When atomic Cl adsorbed on Ru(0001), with a quarter layer of O in hcp hollows (2×2) (coverage 0.99 per nm²) is calculated with r2SCAN+rVV10, the shortest interfacial Cl-Ru bond, adsorbate Cl to substrate Ru is 2.48 angstrom. We ran RPBE ΔSCF on r2SCAN+rVV10 geometries on a C atom (in CH3; bonded to 3 H, and to 3 Mo of the surface) of reacted HfCp2Me2 (split into C11H13Hf (on O) and CH3 (on Mo)) on p(2×1)-O/Mo(110) (0.5 ML, threefold hollow) (coverage 0.89 per nm²) (remark: its lab check passed, but had no case like this; other products may be lower) and found that its C 1s core-level binding energy relative to EF (calibrated against one experimental peak) is 283.96 eV. When tetragonal (P42/nmc) ZrO2 with Al on 12.5% of the cation sites, Si on 6.25% of the cation sites and compensating vacancies on 3.12% of the O sites (stress-free, one quasi-random Zr26Al4Si2O62 cell) is calculated with r2SCAN+rVV10, the average effective coordination number of Al is 4.7, the average bond length lav of Al is 1.871 angstrom, the average effective coordination number of Zr is 6.4, the average bond length lav of Zr is 2.135 angstrom, the average effective coordination number of Si is 4.0 and the average bond length lav of Si is 1.656 angstrom. We ran HSE06 on r2SCAN geometries on an O atom (bonded to 2 In and 1 Ga; 3.29 Å from the defect) at an O vacancy holding two H (charge +2; as one H on metal and a hydroxyl; the missing O was bonded to 2 In, 1 Ga and 1 Zn; nearest metals In at 2.0 Å, Zn at 2.1 Å, Ga at 2.3 Å, In at 2.8 Å and Zn at 3.2 Å) in glassy InGaZnO4 (remark: such values missed their lab check; a learned potential made the glass) and found that its ¹⁷O quadrupolar coupling constant C_Q is 6.36 MHz. We ran r2SCAN+rVV10 on the reaction N-H* + SiH3Cl → N-SiH3* + HCl on a-Si3N4 slab terminated by NH2 (4.3 nm⁻²) and NH (4.3 nm⁻²) (1.16 nm² cell) (remark: not checked against measurements; its edge-sharing tetrahedra may be unusually reactive; one patch of a glass that a learned potential made; the slab has a lower form) and found that its E(separated products) − E(separated reactants) is 0.21 eV. We ran ωB97M-V//r2SCAN+rVV10 on the reaction O-H* + MoCp2H2 → O-MoH2(C5H5)* + CpH (MoCp2H2 = bis(cyclopentadienyl)dihydridomolybdenum) at a full inhibitor layer of acetic acid (bound by AcOH + OH* → C2H3O2* + H2O; 5.4 per nm²), less one molecule per cell, on amorphous Al2O3 with 7.2 OH per nm² (1.11 nm² cell) (remark: not checked against measurements; one patch of a glass that a learned potential made; the reference layer relaxed to a lower form; the separated products may be too high; the slab has a lower form) and found that its E(separated products) − E(separated reactants) is 1.44 eV. We ran transition-state theory on optB88-vdW//r2SCAN+rVV10 (no better than guessing on published processes) on the initial uptake of HfCl4 after the inhibitor 1-hexyne (100 Pa; a full layer wherever it stays) on W(110) (clean) vs. a-SiO2 (4.1 OH nm⁻²) (precursor at 10 Pa) (remark: r2SCAN+rVV10 missed its lab check on sticking probabilities; first steps on ideal surfaces, not a film's selectivity; one patch of a glass that a learned potential made; the limits are for a further step that takes 1 s or no time; the slab has a lower form; this approach missed its lab check on selectivity; uptake on W(110) is rough) and found that its lower estimate of log10 of the relative uptake rate, W(110) vs. SiO2, at T = 150 °C is -36.1, its lower estimate of log10 of the relative uptake rate, W(110) vs. SiO2, at T = 250 °C is -32.6, its lower estimate of log10 of the relative uptake rate, W(110) vs. SiO2, at T = 350 °C is -30.2, its maximum log10 ratio of uptake rates, W(110) over SiO2, at 150 °C (upper bound) is -25.4, its maximum log10 ratio of uptake rates, W(110) over SiO2, at 250 °C (upper bound) is -21.4 and its maximum log10 ratio of uptake rates, W(110) over SiO2, at 350 °C (upper bound) is -18.7. When the reaction C3H9Si* + H2 → C3H10Si + H* at a full inhibitor layer of (dimethylamino)trimethylsilane (bound by SiMe3(NMe2) + H* → SiC3H9* + C2H7N; 2.5 per nm²) on amorphous HfO2 with 6.7 OH per nm² (1.19 nm² cell, gas at 10 Pa) is calculated with transition-state theory on optB88-vdW//r2SCAN+rVV10 (remark: r2SCAN+rVV10 missed its lab check on layers' densities and losses; one patch of a glass that a learned potential made; with estimated vibrations), the base-10 logarithm of the per-site net rate in s⁻¹ at 150 °C, assuming no competing reactions is -26.9, the base-10 logarithm of the per-site net rate in s⁻¹ at 250 °C, assuming no competing reactions is -21.4, the base-10 logarithm of the per-site net rate in s⁻¹ at 350 °C, assuming no competing reactions is -17.6 and the base-10 logarithm of the per-site net rate in s⁻¹ at 450 °C, assuming no competing reactions is -14.9.